Th3C2N (space group P-3m1)
functional: r2SCAN
lowest plasma frequency of any direction: 3.27 eV
highest plasma frequency of any direction: 4.19 eV
root-mean-square Fermi velocity: 6.42 10⁵ m/s
resistivity times mean free path: 21.3 10⁻¹⁶ Ω m²
resistivity times mean free path, along the best axis: 18.8 10⁻¹⁶ Ω m²
resistivity times mean free path, along the worst axis: 29.0 10⁻¹⁶ Ω m²

ScZr3Cd4 (space group Im-3m, #229)
functional: PBE
lowest plasma frequency of any direction: 2.66 eV
highest plasma frequency of any direction: 2.66 eV
root-mean-square Fermi velocity: 2.52 10⁵ m/s
resistivity times mean free path: 19.3 10⁻¹⁶ Ω m²
resistivity times mean free path, along the best axis: 19.3 10⁻¹⁶ Ω m²
resistivity times mean free path, along the worst axis: 19.3 10⁻¹⁶ Ω m²

SrWO3 (space group Pm-3m, #221)
functional: PBEsol
lowest plasma frequency of any direction: 6.03 eV
highest plasma frequency of any direction: 6.03 eV
root-mean-square Fermi velocity: 7.44 10⁵ m/s
resistivity times mean free path: 10.0 10⁻¹⁶ Ω m²
resistivity times mean free path, along the best axis: 10.0 10⁻¹⁶ Ω m²
resistivity times mean free path, along the worst axis: 10.0 10⁻¹⁶ Ω m²

ZrNiP (space group P63/mmc)
functional: r2SCAN
lowest plasma frequency of any direction: 3.84 eV
highest plasma frequency of any direction: 4.46 eV
root-mean-square Fermi velocity: 4.08 10⁵ m/s
resistivity times mean free path: 13.1 10⁻¹⁶ Ω m²
resistivity times mean free path, along the best axis: 11.9 10⁻¹⁶ Ω m²
resistivity times mean free path, along the worst axis: 13.9 10⁻¹⁶ Ω m²

NaNb2PTe2 (space group P-3m1, #164)
functional: PBE
lowest plasma frequency of any direction: 0.16 eV
highest plasma frequency of any direction: 2.03 eV
root-mean-square Fermi velocity: 2.59 10⁵ m/s
resistivity times mean free path: 54.8 10⁻¹⁶ Ω m²
resistivity times mean free path, along the best axis: 36.7 10⁻¹⁶ Ω m²
spin polarisation of the current, negative for the minority spin: 0.0 %

NbNi2Ir (space group Pmmn)
functional: PBEsol
lowest plasma frequency of any direction: 2.22 eV
highest plasma frequency of any direction: 2.27 eV
root-mean-square Fermi velocity: 2.58 10⁵ m/s
resistivity times mean free path: 28.1 10⁻¹⁶ Ω m²
resistivity times mean free path, along the best axis: 27.6 10⁻¹⁶ Ω m²
resistivity times mean free path, along the worst axis: 28.6 10⁻¹⁶ Ω m²

SrLaCd2Ge2 (space group P-3m1)
functional: r2SCAN
lowest plasma frequency of any direction: 1.42 eV
highest plasma frequency of any direction: 2.72 eV
root-mean-square Fermi velocity: 3.76 10⁵ m/s
resistivity times mean free path: 34.8 10⁻¹⁶ Ω m²
resistivity times mean free path, along the best axis: 27.4 10⁻¹⁶ Ω m²
resistivity times mean free path, along the worst axis: 76.4 10⁻¹⁶ Ω m²

V2Pd2Ga (space group I4/mmm, #139)
functional: PBE
lowest plasma frequency of any direction: 3.83 eV
highest plasma frequency of any direction: 4.32 eV
root-mean-square Fermi velocity: 3.29 10⁵ m/s
resistivity times mean free path: 12.0 10⁻¹⁶ Ω m²
resistivity times mean free path, along the best axis: 12.0 10⁻¹⁶ Ω m²
resistivity times mean free path, along the worst axis: 12.2 10⁻¹⁶ Ω m²

Fe3GaH (space group Pm-3m, #221)
functional: PBE
lowest plasma frequency of any direction: 3.52 eV
highest plasma frequency of any direction: 3.52 eV
root-mean-square Fermi velocity: 2.73 10⁵ m/s
resistivity times mean free path: 11.7 10⁻¹⁶ Ω m²
resistivity times mean free path, along the best axis: 11.7 10⁻¹⁶ Ω m²
resistivity times mean free path, along the worst axis: 11.7 10⁻¹⁶ Ω m²

V7Pt (space group I4/mmm, #139)
functional: r2SCAN
lowest plasma frequency of any direction: 3.94 eV
highest plasma frequency of any direction: 4.93 eV
root-mean-square Fermi velocity: 4.12 10⁵ m/s
resistivity times mean free path: 10.3 10⁻¹⁶ Ω m²
resistivity times mean free path, along the best axis: 9.0 10⁻¹⁶ Ω m²
resistivity times mean free path, along the worst axis: 14.3 10⁻¹⁶ Ω m²

Os2Be (space group I4/mmm, #139)
functional: PBEsol
lowest plasma frequency of any direction: 4.75 eV
highest plasma frequency of any direction: 7.07 eV
root-mean-square Fermi velocity: 5.58 10⁵ m/s
resistivity times mean free path: 7.7 10⁻¹⁶ Ω m²
resistivity times mean free path, along the best axis: 6.4 10⁻¹⁶ Ω m²
resistivity times mean free path, along the worst axis: 12.8 10⁻¹⁶ Ω m²

LaOs2Si2 (space group I4/mmm, #139)
functional: r2SCAN
lowest plasma frequency of any direction: 3.42 eV
highest plasma frequency of any direction: 5.49 eV
root-mean-square Fermi velocity: 5.49 10⁵ m/s
resistivity times mean free path: 16.2 10⁻¹⁶ Ω m²
resistivity times mean free path, along the best axis: 10.0 10⁻¹⁶ Ω m²
resistivity times mean free path, along the worst axis: 23.4 10⁻¹⁶ Ω m²

SrCu (space group Cmcm, #63)
functional: r2SCAN
lowest plasma frequency of any direction: 3.47 eV
highest plasma frequency of any direction: 5.16 eV
root-mean-square Fermi velocity: 5.97 10⁵ m/s
resistivity times mean free path: 16.8 10⁻¹⁶ Ω m²
resistivity times mean free path, along the best axis: 12.6 10⁻¹⁶ Ω m²
resistivity times mean free path, along the worst axis: 24.7 10⁻¹⁶ Ω m²

rock salt TaN
functional: r2SCAN
lowest plasma frequency of any direction: 10.51 eV
highest plasma frequency of any direction: 10.51 eV
root-mean-square Fermi velocity: 11.00 10⁵ m/s
resistivity times mean free path: 5.1 10⁻¹⁶ Ω m²
resistivity times mean free path, along the best axis: 5.1 10⁻¹⁶ Ω m²
resistivity times mean free path, along the worst axis: 5.1 10⁻¹⁶ Ω m²

SrYS2 (space group P4/nmm)
functional: PBE
lowest plasma frequency of any direction: 1.05 eV
highest plasma frequency of any direction: 4.44 eV
root-mean-square Fermi velocity: 6.80 10⁵ m/s
resistivity times mean free path: 25.8 10⁻¹⁶ Ω m²
resistivity times mean free path, along the best axis: 17.9 10⁻¹⁶ Ω m²
resistivity times mean free path, along the worst axis: 224.1 10⁻¹⁶ Ω m²

CaCu (space group Cmcm, #63)
functional: r2SCAN
lowest plasma frequency of any direction: 4.00 eV
highest plasma frequency of any direction: 6.22 eV
root-mean-square Fermi velocity: 6.60 10⁵ m/s
resistivity times mean free path: 13.9 10⁻¹⁶ Ω m²
resistivity times mean free path, along the best axis: 9.5 10⁻¹⁶ Ω m²
resistivity times mean free path, along the worst axis: 20.3 10⁻¹⁶ Ω m²

antiperovskite Sc3InB (space group Pm-3m)
functional: r2SCAN
lowest plasma frequency of any direction: 2.81 eV
highest plasma frequency of any direction: 2.81 eV
root-mean-square Fermi velocity: 2.70 10⁵ m/s
resistivity times mean free path: 18.7 10⁻¹⁶ Ω m²
resistivity times mean free path, along the best axis: 18.7 10⁻¹⁶ Ω m²
resistivity times mean free path, along the worst axis: 18.7 10⁻¹⁶ Ω m²

Tl2ZnAlTe5 (space group Imm2, #44)
functional: r2SCAN+rVV10
lowest plasma frequency of any direction: 0.16 eV
highest plasma frequency of any direction: 5.25 eV
root-mean-square Fermi velocity: 14.43 10⁵ m/s
resistivity times mean free path: 44.6 10⁻¹⁶ Ω m²
resistivity times mean free path, along the best axis: 29.5 10⁻¹⁶ Ω m²
spin polarisation of the current, negative for the minority spin: 0.0 %

YIrAl (space group Pnma, #62)
functional: PBE
lowest plasma frequency of any direction: 2.02 eV
highest plasma frequency of any direction: 4.21 eV
root-mean-square Fermi velocity: 3.64 10⁵ m/s
resistivity times mean free path: 17.1 10⁻¹⁶ Ω m²
resistivity times mean free path, along the best axis: 11.0 10⁻¹⁶ Ω m²
resistivity times mean free path, along the worst axis: 44.6 10⁻¹⁶ Ω m²

Bi2Te3-type In2Te3
functional: r2SCAN+rVV10
lowest plasma frequency of any direction: 2.07 eV
highest plasma frequency of any direction: 2.95 eV
root-mean-square Fermi velocity: 5.61 10⁵ m/s
resistivity times mean free path: 52.2 10⁻¹⁶ Ω m²
resistivity times mean free path, along the best axis: 32.7 10⁻¹⁶ Ω m²
resistivity times mean free path, along the worst axis: 74.3 10⁻¹⁶ Ω m²

Zr3In (space group I4/mmm, #139)
functional: PBE
lowest plasma frequency of any direction: 2.56 eV
highest plasma frequency of any direction: 4.09 eV
root-mean-square Fermi velocity: 3.39 10⁵ m/s
resistivity times mean free path: 13.6 10⁻¹⁶ Ω m²
resistivity times mean free path, along the best axis: 11.1 10⁻¹⁶ Ω m²
resistivity times mean free path, along the worst axis: 24.8 10⁻¹⁶ Ω m²

CaY2Te3 (space group Immm, #71)
functional: r2SCAN+rVV10
lowest plasma frequency of any direction: 3.64 eV
highest plasma frequency of any direction: 4.72 eV
root-mean-square Fermi velocity: 6.94 10⁵ m/s
resistivity times mean free path: 18.7 10⁻¹⁶ Ω m²
resistivity times mean free path, along the best axis: 16.5 10⁻¹⁶ Ω m²
resistivity times mean free path, along the worst axis: 24.4 10⁻¹⁶ Ω m²

NaPdP (space group P213, #198)
functional: r2SCAN
lowest plasma frequency of any direction: 2.74 eV
highest plasma frequency of any direction: 2.74 eV
root-mean-square Fermi velocity: 5.30 10⁵ m/s
resistivity times mean free path: 34.9 10⁻¹⁶ Ω m²
resistivity times mean free path, along the best axis: 34.9 10⁻¹⁶ Ω m²
resistivity times mean free path, along the worst axis: 34.9 10⁻¹⁶ Ω m²

TiNiB (space group Cmcm, #63)
functional: r2SCAN
lowest plasma frequency of any direction: 1.59 eV
highest plasma frequency of any direction: 5.22 eV
root-mean-square Fermi velocity: 3.68 10⁵ m/s
resistivity times mean free path: 10.5 10⁻¹⁶ Ω m²
resistivity times mean free path, along the best axis: 7.3 10⁻¹⁶ Ω m²
resistivity times mean free path, along the worst axis: 48.3 10⁻¹⁶ Ω m²

Y5Ge3 (space group P63/mcm, #193)
functional: PBE
lowest plasma frequency of any direction: 1.57 eV
highest plasma frequency of any direction: 1.74 eV
root-mean-square Fermi velocity: 2.17 10⁵ m/s
resistivity times mean free path: 43.1 10⁻¹⁶ Ω m²
resistivity times mean free path, along the best axis: 33.1 10⁻¹⁶ Ω m²
resistivity times mean free path, along the worst axis: 50.9 10⁻¹⁶ Ω m²